{"formula": "bare W(110)", "case": "band of the C-C stretch of CH bonded to two C and Ru (mixed with the bend of CH bonded to two C and Ru; the higher in wavenumber of 2 such; 2 modes per cell) at the reacting site after the step RuCp2 → Ru(C5H5)* + C5H5*, 1.1 nm² cell", "xc": "rev-vdW-DF2", "remark": "the product may have lower forms", "mean bond distance of the stretching bonds [Å]": 1.429}
{"formula": "hydroxylated α-Al2O3(0001), with 15.3 bridging OH per nm²", "case": "band of the antisymmetric C-H stretch of CH3 bonded to Si (6 modes per cell) at the reacting site before the step O-SiMe3* + AlMe3 → O-AlMe2* + SiMe4 (earlier: SiMe3(NMe2) binds at O-H and loses NMe2 as HNMe2), 1.4 nm² cell", "xc": "PBEsol", "mean bond distance of the stretching bonds [Å]": 1.105}
{"formula": "hydroxylated (0001) face of wurtzite-phase ZnO with bridging OH at an areal density of 5.6 nm⁻²", "case": "band of the Mo-O stretch of OH bonded to Mo and Zn (mixed with the skeletal bend at Zn bonded to four O; one mode per cell) at the reacting site after the step O-H* + MoO2Cl2 → O-MoO2Cl* + HCl, 1.1 nm² supercell", "xc": "PBEsol", "remark": "the slab has an unscreened polarization field; the product may have lower forms", "mean bond distance of the stretching bonds [Å]": 2.042}
{"formula": "amorphous InGaZnO4 surface with 6.9 OH groups per nm²", "case": "band of the O-H stretch of OH bonded to Ga and In (one mode per cell) at the reacting site before the step O-H* + ZnEt2 → O-ZnEt* + C2H6, 1.2 nm² supercell", "xc": "PBEsol", "remark": "one small patch, and a learned potential made the glass", "mean bond distance of the stretching bonds [Å]": 0.973}
{"formula": "amorphous HfO2 with 6.7 OH per nm²", "case": "band of the symmetric Hf-O stretch of O bonded to two Hf (one mode per cell) at the reacting site after the step O-H* + O-HfCl3* → (O)2HfCl2* + HCl (earlier: HfCl4 binds at O-H and loses Cl as HCl), 1.2 nm² cell", "xc": "PBEsol", "remark": "one small patch, and a learned potential made the glass; the product may have lower forms", "mean bond distance of the stretching bonds [Å]": 1.961}
{"formula": "hydroxylated hexagonal La2O3(0001), with 10.0 OH per nm²", "case": "band of the O-H stretch of weakly hydrogen-bonded OH bonded to three La (the higher in wavenumber of 2 such; one mode per cell) at the reacting site after the step O-HfCl3* + H2O → O-HfCl2(OH)* + HCl (earlier: HfCl4 binds at O-H and loses Cl as HCl), 1.2 nm² cell", "xc": "rev-vdW-DF2", "remark": "one of several forms of this termination; the product may have lower forms", "mean bond distance of the stretching bonds [Å]": 0.977}
{"formula": "β-Si3N4(0001) covered with NH2 (6.0 nm⁻²) and NH (6.0 nm⁻²)", "case": "band of the free N-H stretch of hydrogen-bonded NH2 bonded to Si (one mode per cell) at the reacting site after the step N-HfCl2(NH2)* + NH3 → N-HfCl(NH2)2* + HCl (earlier: HfCl4 binds at N-H and loses Cl as HCl, then NH3 replaces the grafted group's Cl with NH2, releasing HCl), 1.5 nm² supercell", "xc": "rev-vdW-DF2", "remark": "the product may have lower forms", "mean bond distance of the stretching bonds [Å]": 1.022}
{"formula": "α-cristobalite SiO2(101) with a single-silanol density of 4.9 nm⁻²", "case": "band of the O-H stretch of weakly hydrogen-bonded OH bonded to Si (one mode per cell) at the reacting site after the step Si-O-H* + HfCl4 → Si-O-HfCl3* + HCl (earlier: SiCl4 binds at O-H and loses Cl as HCl, then H2O replaces the grafted group's Cl with OH, releasing HCl (three times)), 1.6 nm² supercell", "xc": "r2SCAN+rVV10", "remark": "the product may have lower forms", "mean bond distance of the stretching bonds [Å]": 0.973, "longitudinal Cartesian force constant between the bonded atoms [eV/Å²]": 44.4, "H-bond length d(H···Cl) [Å]": 2.37}
{"formula": "2×1-reconstructed (100) face of silicon with each row consisting of identically oriented NH2–Si–Si–H dimers", "case": "band of the Si-N stretch of NH2 bonded to Si (3 modes per cell) at the reacting site after the step N-H* + MoO2Cl2 → N-MoO2Cl* + HCl, 1.2 nm² supercell", "xc": "r2SCAN+rVV10", "remark": "the product may have lower forms", "mean bond distance of the stretching bonds [Å]": 1.744, "longitudinal Cartesian force constant between the bonded atoms [eV/Å²]": 19.8, "contribution of the assigned motion to the band [%]": 75}
{"formula": "clean Rh(111)", "case": "band of the C-O stretch of CO bonded to three Rh (one mode per cell) at the reacting site after the step CoCp(CO)2 → Co(C5H5)(CO)* + CO*, 1.0 nm² supercell", "xc": "rev-vdW-DF2", "remark": "the product may have lower forms", "mean bond distance of the stretching bonds [Å]": 1.198}
{"formula": "clean Ru(0001)", "case": "band of the C-H stretch of CH bonded to two C and two Ru (one mode per cell) at the reacting site before the step C5H5* → C5H4* + H* (earlier: Cp is adsorbed alone), 1.0 nm² supercell", "xc": "r2SCAN+rVV10", "mean bond distance of the stretching bonds [Å]": 1.088, "longitudinal Cartesian force constant between the bonded atoms [eV/Å²]": 31.7}
{"formula": "bare rutile SnO2(110)", "case": "band of the symmetric Hf-O stretch of O bonded to Hf and two Sn (mixed with the skeletal bend at Sn bonded to six O; one mode per cell) at the reacting site after the step HfCl4 → HfCl3* + Cl*, 1.3 nm² supercell", "xc": "rev-vdW-DF2", "remark": "the product may have lower forms", "mean bond distance of the stretching bonds [Å]": 2.042}